{"compound": "In2Ga2BAs5", "space_group": "Cm", "method": "HSE06", "lattice parameter along the a axis [Å]": 13.25, "cell length b [Å]": 3.980, "lattice parameter c [Å]": 9.843, "mass per unit volume [g/cm3]": 5.504, "⟨d_NN⟩ [Å]": 2.348, "∠(a, c) of the conventional cell [°]": 118.7}